{"compound": "reduced-density amorphous InGaZnO4 (ρ = 5.53 g cm⁻³)", "system": "O atom (bonded to 1 In and 2 Zn at 1.96 to 2.06 Å), no defects, quench #6", "method": "LAK on r2SCAN geometries", "remark": "such values missed their lab check; a learned potential made the glass", "¹⁷O quadrupole coupling constant (C_Q) [MHz]": 3.89}